When CsRbK2Ca4Sb4 (I4mm) is calculated with HSEsol (remark: doubtful: it includes the strain energy of another functional's geometry), the ΔH_mix relative to RbKCa₂Sb₂ (P4mm) and CsKCa₂Sb₂ (P4mm) is 0.219 meV per atom.